Simulation summary

| Formula | Space group | System | Theory | Calculated band gap [eV] |
|---|---|---|---|---|
| (001)-oriented RbNa2AuO2 surface | #58 | 10.1 Å slab | hybrid DFT (HSE06) | 2.07 |